{"formula": "single Ge_Si defect in the first atomic layer of Ni/Si-terminated NiSi(111)", "case": "crystal axes b, a, c in order of increasing length", "xc": "r2SCAN+rVV10 on rescaled rev-vdW-DF2 geometries", "remark": "the same calculation in rev-vdW-DF2 missed its lab check on pure metals", "E_sub (Ge replacing Si, solid Ge and Si as references) [eV]": -0.09, "energy of the impurity at this site relative to the same kind of site 4.9 Å deep (negative means more stable here) [eV]": -0.56}
{"formula": "Ga in place of one Rh atom 3.3 Å below the Si-terminated MnP-type RhSi(011) surface", "case": "axes b < a < c", "xc": "BEEF-vdW on rescaled rev-vdW-DF2 geometries", "remark": "the same calculation in rev-vdW-DF2 missed its lab check on pure metals; a whole plane shifted sideways, so it may depend on the slab's size", "reaction energy of Ga-for-Rh substitution by GaH₃ gas, with 3/2 H₂(g) and solid Rh as by-products [eV]": 0.78}
{"formula": "Ag in place of one Cu atom 1.8 Å below the Cu(100) surface", "xc": "BEEF-vdW on rescaled rev-vdW-DF2 geometries", "remark": "the same calculation in rev-vdW-DF2 missed its lab check on pure metals", "E_sub (Ag replacing Cu, solid Ag and Cu as references) [eV]": 0.48, "energy of the impurity at this site relative to the same kind of site 5.4 Å deep (negative means more stable here) [eV]": 0.04}
{"formula": "As in place of one Si atom in the top plane of the Si-terminated hexagonal MoSi2(10-11) surface", "xc": "r2SCAN+rVV10 on rescaled rev-vdW-DF2 geometries", "remark": "the same calculation in rev-vdW-DF2 missed its lab check on pure metals", "reaction energy of As-for-Si substitution by AsH₃ gas, with 3/2 H₂(g) and solid Si as by-products [eV]": -1.43, "energy of the impurity at this site relative to the same kind of site 4.5 Å deep (negative means more stable here) [eV]": -1.72}